Calculations on Sr7NbSi2N9 (P21/m) with r2SCAN yield an enthalpy of formation of -1.24 eV/atom.

With r2SCAN, we obtain for tetragonal bismuth oxybromide (P4/nmm) (temperature: 300, carriers: electrons, doping: 19) an electron DP constant of 4.4 eV and an AMSET input high-frequency relative permittivity of 6.0.

Calculations on orthorhombic Cs2NiAs2 (Cmcm) with PBE yield an enthalpy of formation of -0.42 eV/atom.

With r2SCAN+rVV10, we obtain for NaOH (I41md) an incompressibility of 47 GPa.

With r2SCAN+rVV10, we obtain for tetragonal Na2CaSbH (P4/mmm) a mean atomic volume of 21.3 Å3/atom.

Calculations on Os7Si (P-6m2) with r2SCAN yield a crystal density of 20.34 g/cm^3, a cohesive energy Ec of 7.53 eV/atom and a density of states at the Fermi level of 1.024 per eV per atom.

In experiments on Ca4YO(BO3)3 (Cm), the density is 3.31 g/cm³ (single crystal). With r2SCAN, we obtain for monoclinic yttrium calcium oxyborate (Cm) a crystal density of 3.29 g/cm^3, a ΔE vs. competing phases of 2 meV/atom and a cohesive energy Ec of 6.54 eV/atom.

With rev-vdW-DF2, we obtain for monoclinic SO3Cl2 (P21) an enthalpy of formation of -0.68 eV/atom.

Calculations on tetragonal strontium magnesium tungstate with HSE06 yield an enthalpy of formation of -2.80 eV/atom.

Calculations on orthorhombic LiTaWO6 (Cmm2) with r2SCAN yield a magnetic moment of 0.00 Bohr magnetons per atom.

Calculations on Sc2MnCo4Al (R-3m) with r2SCAN yield a magnetic moment of 0.00 Bohr magnetons per atom.

Calculations on trigonal BaBe2As2 (P-3m1) with r2SCAN yield an enthalpy of formation of -0.67 eV/atom.

Calculations on orthorhombic Mn2Ir (Cmmm) with r2SCAN yield a mean atomic volume of 13.8 Å3/atom.

As measured, LaMnO3 (orthorhombic, Pnma) has an ordered moment of 3.7 μB (for Mn, 4.2 K). With r2SCAN, we obtain for LaMnO3 (Pm-3m) a highest magnetic moment on any atom of 3.33 Bohr magnetons, a saturation magnetisation μ_0M_s of 0.79 T, a magnitude of the spin polarisation P at the Fermi energy of 100 % and an energy by which FM order is favored over the best competing order of 27 meV per magnetic atom.

Calculations on triclinic K4ZnFe2GeO8 (P1) with r2SCAN yield a highest magnetic moment on any atom of 3.51 Bohr magnetons, a saturation magnetisation μ_0M_s of 0.00 T and an energy by which FM order is favored over the best competing order of -336 meV per magnetic atom.

Calculations on tetragonal Lu5As3P (P4/nmm) with r2SCAN yield a mean atomic volume of 22.4 Å3/atom.